Computed values

clean NiAl(110) surface, surface Al atom (bonded to 6 Ni and 3 Al, and to N of the adsorbate; 0.1 Å above the adsorbate-free surface's top heavy atom) beside intact adsorbed benzotriazole, areal coverage of 1.08 per square nanometer / RPBE ΔSCF on r²SCAN+rVV10 geometries (remark: its lab check passed, but had no case like this) / Al 2p3/2 CLS relative to the substrate component: 0.38 eV
bare (0001) surface of α-Al₂O₃, surface Al atom (bonded to 3 O, and to N of the adsorbate; 0.4 Å above the adsorbate-free surface's top heavy atom) beside intact adsorbed SiH3(NiPr2), areal coverage of 0.73 per square nanometer / HSE06 ΔSCF on r²SCAN+rVV10 geometries (remark: its lab check passed, but had no case like this; at best metastable, as a reacted form is lower) / Al 2p3/2 CLS relative to the substrate component: -0.39 eV